Calculated properties

We ran DD-RSH-CAM on a Pt atom occupying a Si lattice site in α-Si3N4 (Wyckoff position 6c, coordinated by 4 N at an average distance of 1.74 Å) and found that its no-phonon line energy for hole trapping by the defect in charge state -2 is 4.24 eV, its Franck–Condon shift for hole capture at charge -2 is 0.86 eV, its mean phonon energy ħω for hole capture at q = -2 is 80 meV, its Huang–Rhys factor (lower bound) for hole capture in the -2 charge state is 10.8, its classical energy barrier for hole capture by multiphonon emission at charge -2 is 3.31 eV and its peak emission energy Eem for hole capture at charge -2 (if radiative) is 3.38 eV.

When the reaction Mo((CH3)3CN)2* + O* → Mo(CH3C(CH2)(CH3)N)((CH3)3CN)* + OH* on Mo(111) is calculated with harmonic transition-state theory on rev-vdW-DF2 (remark: this method missed its lab check on barriers), the log10 k_fwd (s⁻¹ per site, unit coverages) at 200 °C is 3.8, the log10 k_fwd (s⁻¹ per site, unit coverages) at 300 °C is 5.4, the log10 k_fwd (s⁻¹ per site, unit coverages) at 400 °C is 6.5 and the common logarithm of the rate constant of the back reaction in s⁻¹ per site, at 300 °C and unit coverages is 9.2.

When a substitutional Al atom in diamond (C) is calculated with DD-RSH-CAM, the nearest-neighbor Al-C distance (charge state +1) is 1.78 Å, the off-center distance of the Al dopant, charge state +1 is 0.01 Å, the nearest-neighbor Al-C distance (charge state 0) is 1.76 Å and the off-center distance of the Al dopant, charge state 0 is 0.02 Å.

When interstitial N next to a Ge atom occupying an Al lattice site in w-AlN (charge -2, atom: Ge with 4 N at 1.76 to 1.91 Å, part of the defect) is calculated with HSE06 ΔSCF on r2SCAN geometries (remark: such values missed their lab check), the Ge 2p binding energy minus that of germanium substituting for aluminum in charge state +1 is -2.03 eV.

We ran binary-encounter-Bethe (BEB) theory on Hartree-Fock orbitals with an ωB97M-V threshold on gaseous CoCl(tmeda) (name: chloro(tetramethylethylenediamine)cobalt) (remark: not checked against measurements; its ionization threshold is unsure; Hartree-Fock's electronic state may differ from DFT's) and found that its peak value of the total electron ionisation cross-section Q_ion is 25.3 Å² and its electron energy at the ionization cross section maximum is 80 eV.

We ran r2SCAN+rVV10 on CH4 on wurtzite-type ZnO(10-10) bearing 3.0 singly coordinated OH, 3.0 bridging OH and 3.0 molecular H2O per nm² (molecularly adsorbed at 0.75 per nm²) and found that its Bader charge on the adsorbate (net, positive for electron loss) is 0.00 e and its adsorption-induced vacuum level shift is -0.03 eV.

We ran r²SCAN on an In atom (bonded to 6 O; 3.87 Å from the defect) at interstitial H (charge -1; as H on metal; nearest metals In at 1.8 Å, In at 1.9 Å, Ga at 3.1 Å, In at 3.2 Å and In at 3.4 Å) in amorphous indium-gallium oxide (3:1 In:Ga) (remark: such values missed their lab check, which had only other elements; a learned potential made the glass; usually not the lowest form at this charge; includes a lasting rearrangement of the glass) and found that its QCC C_Q for In-115 is -97 MHz and its electric field gradient asymmetry parameter is 0.07.

When gaseous RhI(CO)3 (name: tricarbonyliodorhodium) is calculated with ωB97M-V//ωB97X-D3(BJ), the C 2p component of the MO hosting the attached electron after geometry relaxation of the anion is 28 %, the Rh 4d component of the MO hosting the attached electron after geometry relaxation of the anion is 28 %, the I 5p component of the MO hosting the attached electron after geometry relaxation of the anion is 12 %, the O 2p component of the MO hosting the attached electron after geometry relaxation of the anion is 12 %, the C 2s component of the MO hosting the attached electron after geometry relaxation of the anion is 12 % and the contribution from outside the free atoms' occupied shells to the extra electron's orbital in the optimised anion is 7 %.

We ran RPBE on oxygen vacancy near the a-HfO2/a-InGaZn4O7 interface (2.7 Å into the amorphous InGaZn4O7 from interface 1, total charge 0, reaction: the O vacancy + H2 → 2 H on its cations) (remark: one path at one site in one model; may include a change elsewhere in the stack; not checked against measurements) and found that its Ea,rev is 0.83 eV.

We ran RPBE ΔSCF on r2SCAN+rVV10 geometries on a Cl atom (in Cl3Hf; bonded to Hf; one of 2 alike) of the adsorbed product of the step HfCl4 → HfCl3* + Cl* on bare Ir(111) slab (surface concentration Γ = 0.98 nm⁻²) (remark: not checked against measurements; the product may have lower forms) and found that its Cl 2p3/2 core-level shift (CLS) from Cl bound to Hf in gas-phase HfCl4 after conversion to the vacuum scale by adding the adsorbate-free surface's work function is -2.45 eV.

When one Ar atom on suspended graphene with a hexagonal hexavacancy whose 6 edge carbons are substituted with N is calculated with transition-state theory on RPBE-D3(0) on r2SCAN+rVV10 geometries (remark: not checked against measurements; rough, by a factor of ten or more; no tunnelling), the log10(k/s⁻¹) for crossing the permeation barrier, per pore, from the gas at 1 bar and 25 °C is -9.7 and the log10(k/s⁻¹) for crossing the permeation barrier, per pore, from the gas at 1 bar and 400 °C is -0.9.

When the Ru(cod)(CO)3/purge/CH3CH(CH3)OH/purge sequence for thermal ALD of Ru on Ru(0001) (doses: 10 Pa for 2 s then 100 Pa for 10 s, with 5 s purges, cod: 1,5-cyclooctadiene) is calculated with a mean-field microkinetic model on rev-vdW-DF2 (worse than guessing on published processes) (remark: this model missed its lab check; the model has no sink for the precursor's carbon, so any that stays limits growth; no growth of Ru, with solid C favoured; that may be false, as this functional puts deposition too far uphill), the net growth per cycle (GPC) of Ru at 100 °C is 0.00 atoms/nm², the net growth per cycle (GPC) of Ru at 200 °C is 0.00 atoms/nm², the net growth per cycle (GPC) of Ru at 300 °C is 0.00 atoms/nm² and the net growth per cycle (GPC) of Ru at 400 °C is 0.00 atoms/nm².

We ran B2GP-PLYP-D3(BJ)//ωB97X-D3(BJ) on the gas-phase dissociative ionization e⁻ + SnH2(NMe3) → SnH(NMe3) + H⁺ + 2 e⁻ (remark: not checked against measurements) and found that its Eth (thermochemical, 0 K) is 16.26 eV.

When the gas-phase dissociation SiCpF3 → SiF3 + Cp is calculated with r2SCAN-D4//ωB97X-D3(BJ) (remark: not checked against measurements), the BDE(0 K) is 3.22 eV.

We ran a collision-limit estimate on ωB97M(2)//PBE0-D3(BJ) on the gas-phase reaction SiH3(OPh) → SiH3 + OPh (remark: not checked against measurements) and found that its upper limit of log10 k∞ (k∞ in s⁻¹) at 200 °C is -24.6, its upper limit of log10 k∞ (k∞ in s⁻¹) at 300 °C is -17.1 and its upper limit of log10 k∞ (k∞ in s⁻¹) at 400 °C is -11.8.

We ran a collision-limit estimate on ωB97M-V//PBE0-D3(BJ) with Lindemann falloff on the gas-phase reaction cyclo[CH2CH2CH2CHCH] → cyclo[CH2CHCH2CHCH] + H (remark: not checked against measurements) and found that its upper-limit log10 k (k in s⁻¹) at 300 °C with 100 Pa of N2 as bath gas is -19.8.